Simulation summary

Ni2RhSc3SiGe2 [Amm2] by AM05 (remark: doubtful: it includes the strain energy of another functional's geometry) => enthalpy of formation -0.94 eV per atom
RuMo3Ge4 [R3] by PET-OMAD-S (machine-learned potential) => enthalpy of formation -0.22 eV per atom
GaBaGeSb3 [P2_1/m] by HSE06 (remark: doubtful: it includes the strain energy of another functional's geometry) => enthalpy of formation -0.32 eV per atom
ordered ZnSe0.25S0.25Te0.5 [I-4] by HSE06 => enthalpy of formation -0.73 eV per atom
BiAg6SbS4Se4 [P1] by PET-MAD-S 1.6 (machine-learned potential) => enthalpy of formation -0.13 eV per atom
rubidium manganese trichloride (RbMnCl3) [P4/mbm] by PET-OMat-S (machine-learned potential) (remark: not the ground state) => enthalpy of formation -1.63 eV per atom [experiment: RbMnCl3 (hexagonal, hexagonal BaTiO3 type, P63/mmc): formation enthalpy = -224.7 kcal/mol (298 K, solution calorimetry)]
Ni8PtPd2CoB4 [Cm] by SevenNet-l3i5 (machine-learned potential) => enthalpy of formation -0.23 eV per atom
Nb5Ta4Hf [P4/mmm] by HSE06 (remark: doubtful: it includes the strain energy of another functional's geometry) => enthalpy of formation 0.04 eV per atom
Ba3Pb2Nb4O15 [P3m1] by HSE06 => enthalpy of formation -2.70 eV per atom
CdNiF4 [Cmmm] by PBEsol => enthalpy of formation -1.86 eV per atom
ordered Sb2S1.5Se0.5Te [R3m] by LDA (remark: doubtful: it includes the strain energy of another functional's geometry) => enthalpy of formation -0.24 eV per atom
Ga2Rh2Ge [P-3m1] by r2SCAN+D3(BJ)-ATM => enthalpy of formation -0.51 eV per atom
Ru2Nb2CN [Imma] by HSE06 => enthalpy of formation -0.56 eV per atom
LaCu2InGe [P4/nmm] by GAM (remark: doubtful: it includes the strain energy of another functional's geometry) => enthalpy of formation -0.24 eV per atom
Sc5Sb4Te [I4/m] by MACE-MPA-0 (machine-learned potential) => enthalpy of formation -1.00 eV per atom
In7Ir2Ca [I4/mmm] by r2SCAN => enthalpy of formation -0.35 eV per atom